GaAl2V3O12 (#82), (1 1 0) slab / DFT (r2SCAN) (remark: may be polar) / γ_surf: 0.91 J/m2
ScVIr5SnB2 (#26), (0 1 1) slab / DFT (r2SCAN) / γ_surf: 1.78 J/m2
W2Ga2Al2Si (C2/m), (401) surface / DFT (r2SCAN) / γ_surf: 1.80 J/m2
AgTeO3 (#146), (01-12) slab / DFT (r2SCAN) / γ_surf: 0.10 J/m2
K14AgBiO4(PO4)4 (#1), (1 2 0) slab / DFT (r2SCAN) (remark: may be polar) / γ_surf: 0.36 J/m2
alpha-RhBi2, (1 0 0) slab / r²SCAN+rVV10 / γ_surf: 0.96 J/m2
Tb6CrSbTe (#174), (12-30) slab / DFT (r2SCAN) / γ_surf: 0.90 J/m2
Cd4O3Te (#215), (1 1 0) slab / DFT (r2SCAN) / γ_surf: 0.30 J/m2
CuMn3F8 (#1), (-1 1 1) slab / r²SCAN+U / γ_surf: 0.52 J/m2
BaSm2MnHPO2F2 (#160), (0001) slab / DFT (r2SCAN) (remark: may be polar) / γ_surf: 1.68 J/m2
SrCa2LaMnFeNb2O12 (#9), (1 0 0) slab / DFT (r2SCAN) / γ_surf: 0.99 J/m2
La2Ru3Ge (#166), (10-11) slab / DFT-PBEsol / γ_surf: 1.40 J/m2
BiTaCl8 (#15), (0 1 0) slab / r²SCAN+rVV10 / γ_surf: 0.08 J/m2
Sc4MgMn (#216), (1 1 0) slab, no spin / DFT-PBEsol / γ_surf: 1.22 J/m2
InGaS3 (#58), (0 1 0) slab / r²SCAN+rVV10 / γ_surf: 0.13 J/m2
Mn4Pd2Cu2N (#139), (0 0 1) slab / DFT (r2SCAN) / γ_surf: 1.45 J/m2
Ti5VNi4 (#83), (2 1 1) slab / DFT (r2SCAN) / γ_surf: 1.99 J/m2
ScZrFe4 (#216), (2 1 0) slab / DFT (r2SCAN) / γ_surf: 2.40 J/m2
Cs5AuSn4 (#82), (1 1 0) slab / DFT (r2SCAN) / γ_surf: 0.16 J/m2
Mn3AlC (#221), (3 1 0) slab / DFT (r2SCAN) / γ_surf: 1.95 J/m2
Rb6PbMgSc4S12 (#2), (0 3 -2) slab / DFT (r2SCAN) / γ_surf: 0.27 J/m2
Be4Ga2Ge3SiN10 (#5), (1 3 0) slab / DFT (r2SCAN) / γ_surf: 2.93 J/m2
Ni12Ga7GeAs4 (Pm), (021) surface, no spin / DFT (r2SCAN) / γ_surf: 1.44 J/m2
V2O5 (Cmm2), (011) surface / DFT (r2SCAN) (remark: may be polar) / γ_surf: 0.50 J/m2